Computed values

We ran vdW-DF-cx on As2Ge2Te5 (space group P-3m1) (-2.25% strain applied along the [11-20] axis) and found that its energy relative to the unstrained cell is 3.238 meV/atom and its uniaxial stress, positive in tension is -1.712 GPa.
We ran PBEsol on Al2GaN4Sc (space group P3m1) (uniaxial strain ∥ [0001]: -1.5%, transverse dimensions constant) and found that its energy relative to the unstrained cell is 2.633 meV/atom and its uniaxial stress, positive in tension is -4.453 GPa.
When ZrGeO4 (zirconium orthogermanate) (space group Cmmm) ((010) biaxial strain, ε∥ = +1.6%, ε⊥ = 0) is calculated with PBEsol, the energy relative to the unstrained cell is 10.91 meV/atom and the mean in-plane stress, positive in tension is 9.793 GPa.
We ran r2SCAN on Pb5SSe3Te (space group I4mm) (-2.25% strain applied along the [001] axis) and found that its energy relative to the unstrained cell is 2.879 meV/atom and its uniaxial stress, positive in tension is -1.498 GPa.
When PPt3Y (space group P4mm) (biaxial ε∥ = -3%, (001) plane) is calculated with PET-MAD-S 1.6 (machine-learned potential), the energy relative to the unstrained cell is 22.73 meV/atom and the mean in-plane stress, positive in tension is -7.530 GPa.
We ran PET-MAD-S 1.6 (machine-learned potential) on ordered Ta0.5Nb0.5Mo3 (space group P4/mmm) (biaxial ε∥ = +1%, (100) plane) and found that its energy relative to the unstrained cell is 3.067 meV/atom and its mean in-plane stress, positive in tension is 2.892 GPa.
We ran PET-OMAD-S (machine-learned potential) on IrPtRhTi (space group Pmmm) (uniaxial strain ∥ [100]: +3%, transverse dimensions constant) and found that its energy relative to the unstrained cell is 15.24 meV/atom and its uniaxial stress, positive in tension is 10.73 GPa.
When Ag4Br5Na (space group I4/mmm) (biaxial ε∥ = -1.6%, (001) plane) is calculated with vdW-DF-C09, the energy relative to the unstrained cell is 3.511 meV/atom and the mean in-plane stress, positive in tension is -1.556 GPa.
When FrCsAt2 (space group P4/mmm) (-0.8% biaxial strain in the (001) plane) is calculated with r²SCAN+rVV10+SOC, the energy relative to the unstrained cell is 0.526 meV/atom and the mean in-plane stress, positive in tension is -0.206 GPa.
When ordered MgS0.4Te0.6 (space group I-4m2) ([110], [001] shear strain component = +3.6%) is calculated with LDA, the energy relative to the unstrained cell is 2.065 meV/atom and the shear stress is 0.656 GPa.
We ran PET-OMat-S (machine-learned potential) on Ba2HfO6Zr (space group P4/mmm) (biaxial ε∥ = -2.4%, (001) plane) and found that its energy relative to the unstrained cell is 19.53 meV/atom and its mean in-plane stress, positive in tension is -9.154 GPa.
We ran PBEsol on AlGa2NP2 (space group P3m1) (biaxial ε∥ = +3%, (0001) plane) and found that its energy relative to the unstrained cell is 18.13 meV/atom and its mean in-plane stress, positive in tension is 5.471 GPa.
We ran LDA on CsI2 (space group C2/m) (+6.75% shear strain between [010] and [100]) and found that its energy relative to the unstrained cell is 1.917 meV/atom and its shear stress is 0.191 GPa.
When FeB-type hafnium monosilicide (space group Pnma) (biaxial ε∥ = +0.5%, (100) plane) is calculated with MACE-MPA-0 (machine-learned potential), the energy relative to the unstrained cell is 0.795 meV/atom and the mean in-plane stress, positive in tension is 1.480 GPa.
When SnSi7 (space group P-4m2) (-0.5% biaxial strain in the (001) plane) is calculated with PET-MAD-S 1.6 (machine-learned potential), the energy relative to the unstrained cell is 0.457 meV/atom and the mean in-plane stress, positive in tension is -0.677 GPa.
When OSb2Sr4 (space group I4mm) (-2% strain applied along the [001] axis) is calculated with r2SCAN, the energy relative to the unstrained cell is 2.083 meV/atom and the uniaxial stress, positive in tension is -1.239 GPa.
We ran GFN1-xTB (tight binding) on ordered AlP0.75Sb0.25 (space group Amm2) (-3.6% strain applied along the [100] axis) and found that its energy relative to the unstrained cell is 9.404 meV/atom and its uniaxial stress, positive in tension is -3.905 GPa.
When CdLa3O (space group Pm-3m) (+2% strain applied along the [110] axis) is calculated with PET-MAD-S 1.6 (machine-learned potential), the energy relative to the unstrained cell is 2.674 meV/atom and the uniaxial stress, positive in tension is 1.610 GPa.
We ran r²SCAN+D3(BJ) on Se2Te (space group C2) ((010) biaxial strain, ε∥ = -2.25%, ε⊥ = 0) and found that its energy relative to the unstrained cell is 7.283 meV/atom and its mean in-plane stress, positive in tension is -1.834 GPa.
We ran PBEsol on BAlAs2 (space group Pmm2) (+3% biaxial strain in the (001) plane, other dimensions held) and found that its energy relative to the unstrained cell is 20.57 meV/atom and its mean in-plane stress, positive in tension is 5.784 GPa.
When Al3As2P (space group I-4m2) ((001) biaxial strain, ε∥ = +2%, ε⊥ = 0) is calculated with PBEsol+D3, the energy relative to the unstrained cell is 9.206 meV/atom and the mean in-plane stress, positive in tension is 3.276 GPa.
When anatase TiO2 (space group I41/amd) (-0.75% uniaxial strain along [100]) is calculated with r2SCAN, the energy relative to the unstrained cell is 0.492 meV/atom and the uniaxial stress, positive in tension is -1.840 GPa.
We ran PBEsol on Hf2NbS12V5 (space group P1) (biaxial ε∥ = +2.4%, (001) plane) and found that its energy relative to the unstrained cell is 9.480 meV/atom and its mean in-plane stress, positive in tension is 3.207 GPa.
When CdHgZn2S4 (space group Cm) (-0.75% uniaxial strain along [010]) is calculated with MACE-MPA-0+D3(BJ) (machine-learned potential), the energy relative to the unstrained cell is 0.235 meV/atom and the uniaxial stress, positive in tension is -0.453 GPa.
When ordered Ge0.5Si0.5C (space group P-6m2) (+1.5% strain applied along the [1-100] axis) is calculated with rev-vdW-DF2, the energy relative to the unstrained cell is 4.348 meV/atom and the uniaxial stress, positive in tension is 6.207 GPa.
We ran PBEsol on Zn5S3Te2 (space group C2) (+3% uniaxial strain along [010], other dimensions held) and found that its energy relative to the unstrained cell is 5.477 meV/atom and its uniaxial stress, positive in tension is 2.587 GPa.
When PRuSe (space group P21/c) ((001) biaxial strain, ε∥ = +2.25%, ε⊥ = 0) is calculated with BLYP, the energy relative to the unstrained cell is 17.55 meV/atom and the mean in-plane stress, positive in tension is 6.489 GPa.
We ran MACE-MPA-0 (machine-learned potential) on RhSnSr (space group P4/nmm) (uniaxial strain ∥ [110]: +3%, transverse dimensions constant) and found that its energy relative to the unstrained cell is 4.984 meV/atom and its uniaxial stress, positive in tension is 1.921 GPa.
When Ruddlesden-Popper distrontium titanate (space group I4/mmm) ([100], [001] shear strain component = +4.5%) is calculated with r2SCAN, the energy relative to the unstrained cell is 6.246 meV/atom and the shear stress is 3.264 GPa.
When zincblende aluminium arsenide (+1.5% strain applied along the [110] axis) is calculated with PBEsol, the energy relative to the unstrained cell is 1.641 meV/atom and the uniaxial stress, positive in tension is 1.526 GPa.
We ran PET-OMat-S (machine-learned potential) on rocksalt strontium monoxide (space group Fm-3m) (uniaxial strain ∥ [001]: +2.25%, transverse dimensions constant) and found that its energy relative to the unstrained cell is 3.911 meV/atom and its uniaxial stress, positive in tension is 3.034 GPa.
When CaFHO (space group R3m) (biaxial ε∥ = +1.6%, (0001) plane) is calculated with PBEsol, the energy relative to the unstrained cell is 2.686 meV/atom and the mean in-plane stress, positive in tension is 1.978 GPa.